DFT results

[GGA-PBE] Na6PBi (space group R-3m): calculated bandgap = 0.00 eV